GGA-PBEsol predicts that Mg2In6Ga (No. 71) has a formation enthalpy of -0.04 eV atom⁻¹. GGA-PBEsol gives Rb substituting for Ba in BaMgLaRuO6 (I-4) (1 in 4) (remark: not the ground state) a total spin moment per cell of 11 μB and a highest spin moment of any atom of 1.439 μB. r²SCAN predicts that the (110) facet of MgSc3Au2 (No. 123) (film 9.7 angstroms in thickness) has a N(E) within ~0.2 eV of E_F of 0.920 states/eV per atom. HSE predicts that the (10-10) surface of SrPdIn (P-62m) (6.5 Å film) (remark: doubtful: it includes the strain energy of another functional's geometry) has a surface energy per unit area of 0.70 J/m2. r²SCAN gives SrSb2 (No. 11) a N(E) within ~0.2 eV of E_F of 0.047 states/eV per atom. GGA-PBEsol predicts that a Se substitutional on Te (5-fold site) in Ge2SbTe4 (No. 2) (1 out of 20) has a N(E) within ~0.4 eV of E_F of 0.358 states/eV per atom. DFT-LDA predicts that Na15PbLi16S16 (No. 107) has a highest spin moment of any atom of 0.166 μB. HSE gives the (010) facet of Sr2ScZrO6 (No. 14) (film 5.8 angstroms in thickness) a theoretical electronic band gap of 0.00 eV. HSE predicts that PdNiP (No. 129) (remark: doubtful: it includes the strain energy of another functional's geometry) has a formation enthalpy of -0.54 eV atom⁻¹. PET-OMat-S (machine-learned potential) predicts that the (110) facet of ScInMnSe3 (No. 63) (film 3.7 angstroms in thickness) (remark: not the ground state) has a surface energy per unit area of 0.46 J/m2. MACE-MPA-0 (machine-learned potential) predicts that an Y substitutional on Sn in Cu2ZnSnS4 (No. 82) (1 out of 4) has an energy of substitution of -3.01 eV. HSE predicts that the (100) surface of CaRh2GeP (I4mm) (6.0 Å film) has a theoretical electronic band gap of 0.00 eV. r²SCAN predicts that the (11-20) facet of Au2SnSb (No. 166) (film 14.2 angstroms in thickness) has a mean distance to the closest neighbouring atom of 2.807 angstrom, an extent of the slab's atomic coordinates along the surface normal of 12.20 angstrom and a minimum atomic pair distance r_min of 2.740 angstrom. PET-OMat-S (machine-learned potential) gives Si4Ge3Sn (Cm) an average volume per atom of 23.3 A^3/atom. PBEsol+SOC predicts that the (110) facet of MnCu2In (No. 225) (film 8.6 angstroms in thickness) has a work function of 4.41 eV. SOGGA gives CuAgSi4P6 (No. 8) an average volume per atom of 18.2 A^3/atom. r²SCAN predicts that the neutral H interstitial in Pd2SnTe3Se3 (No. 8) (27-atom simulation cell, with respect to the elemental phases) (remark: doubtful: it includes the strain energy of another functional's geometry) has a defect formation enthalpy ΔH_f of 0.58 eV. HSE gives Fr2ThI6 (No. 164) an average volume per atom of 51.8 A^3/atom. vdW-DF2 predicts that a Cu substitutional on Pb in beta-PbO2 (No. 136) (1 out of 8) (remark: doubtful: the run may have ended in a false, metastable or unconverged electronic or spin state) has a total spin moment per cell of 0.001 μB and a highest spin moment of any atom of 0.000 μB. GGA-PBEsol gives a Cd substitutional on Ga (site 3 of 5) in Rh3Ga5 (No. 2) (1 out of 20) a N(E) within ~0.4 eV of E_F of 0.280 states/eV per atom. GGA-PBEsol gives the (110) facet of Ir2ZnGa (No. 123) (film 6.4 angstroms in thickness) a surface energy per unit area of 2.05 J/m2. r²SCAN predicts that a neutral Ge-on-Co antisite (14-fold site) in FeCo5Ge3 (No. 193) (36-atom supercell) has a mean radial displacement of the defect's first coordination shell (positive outward) of -0.008 angstrom and a largest displacement of a host atom of 0.386 angstrom. DFT-LDA gives Ga5AlAs5Sb (No. 8) a theoretical largest spacing between adjacent energy levels near the Fermi level of 0.372 eV and a theoretical HOMO-LUMO gap of 0.372 eV. r²SCAN gives a neutral Ni-on-P antisite (site 2 of 3) in Sr2CuNi3P4 (P-4m2) (30-atom cell, from the pure elements) a defect formation enthalpy ΔH_f of 1.27 eV.